## BaAl₂(P₂O₇)₂ [P1̄]
r²SCAN results
square root of the a-axis mean-square displacement of P at 298 K: 0.063 Å
RMS atomic displacement (P, b axis, 298 K): 0.062 Å
rms displacement of P along c at 298 K: 0.062 Å
square root of the a-axis mean-square displacement of O at 298 K: 0.083 Å
RMS atomic displacement (O, b axis, 298 K): 0.082 Å
rms displacement of O along c at 298 K: 0.082 Å

## YSO (Y₂SiO₅) [Pnma]
r²SCAN results
square root of the a-axis mean-square displacement of O at 298 K: 0.077 Å
RMS atomic displacement (O, b axis, 298 K): 0.072 Å
rms displacement of O along c at 298 K: 0.079 Å

## Sc₆TeO₁₂ [R3̄]
r²SCAN results
rms displacement of Sc along c at 298 K: 0.064 Å
rms displacement of Sc perpendicular to c at 298 K: 0.068 Å
rms displacement of Te along c at 298 K: 0.049 Å
rms displacement of Te perpendicular to c at 298 K: 0.049 Å
rms displacement of O along c at 298 K: 0.072 Å
rms displacement of O perpendicular to c at 298 K: 0.078 Å

## InAl₂As₃ [Cc]
r2SCAN+rVV10 results
square root of the a-axis mean-square displacement of In at 298 K: 0.102 Å
RMS atomic displacement (In, b axis, 298 K): 0.102 Å
rms displacement of In along c at 298 K: 0.105 Å
square root of the a-axis mean-square displacement of Al at 298 K: 0.095 Å
RMS atomic displacement (Al, b axis, 298 K): 0.095 Å
rms displacement of Al along c at 298 K: 0.097 Å